With DFT-HSE06, we obtain for the N–vacancy complex (NC–VSi) in 4H-SiC (4H polytype, charge -2, spin 1/2, on the hexagonal site of C and the quasi-cubic site of Si, about C1 symmetry, nucleus: Si with 4 C at 1.83 to 1.90 Å, 1.83 Å from the atom with the most spin, the higher in isotropic coupling's size of 2 such) (remark: the isotropic part lacks core polarization) a smallest-magnitude principal value of the ²⁹Si hyperfine tensor of 32.1 MHz, an intermediate-magnitude principal value of the ²⁹Si hyperfine tensor of 32.4 MHz and a ²⁹Si principal hyperfine coupling constant of largest magnitude of 34.3 MHz.

Calculations on Au on Si's site next to interstitial O in diamond cubic Si (Fd-3m) (charge 0, spin 1/2, about Cs symmetry, nucleus: Si with 3 Si at 2.33 to 2.36 Å and 1 Au at 2.42 Å, with the most spin, mean of 2 alike) with DFT-HSE06 (remark: the isotropic part lacks core polarization) yield a smallest-magnitude principal value of the ²⁹Si hyperfine tensor of -64.1 MHz, an intermediate-magnitude principal value of the ²⁹Si hyperfine tensor of -65.6 MHz and a ²⁹Si principal hyperfine coupling constant of largest magnitude of -134 MHz.

With DFT-HSE06, we obtain for C on Si's site next to interstitial O in α-quartz SiO2 (P3221) (charge -1, spin 1/2, about C1 symmetry, nucleus: Si with 5 O at 1.64 to 1.84 Å, 1.64 Å from the atom with the most spin) (remark: this charge is never the stable one; the isotropic part lacks core polarization) a smallest-magnitude principal value of the ²⁹Si hyperfine tensor of 45.0 MHz, an intermediate-magnitude principal value of the ²⁹Si hyperfine tensor of 48.0 MHz and a ²⁹Si principal hyperfine coupling constant of largest magnitude of 48.6 MHz.

With DFT-HSE06, we obtain for P on Si's site next to a vacancy of N in beta-Si3N4 (P63/m) (charge -3, spin 1/2, on the N site with 3 Si at a mean 1.74 Å, about Cs symmetry, nucleus: Si with 4 N at 1.62 to 1.77 Å, 3.41 Å from the atom with the most spin) (remark: its atoms moved far from the named sites; the isotropic part lacks core polarization) a smallest-magnitude principal value of the ²⁹Si hyperfine tensor of 7.07 MHz, an intermediate-magnitude principal value of the ²⁹Si hyperfine tensor of 7.90 MHz and a ²⁹Si principal hyperfine coupling constant of largest magnitude of 8.65 MHz.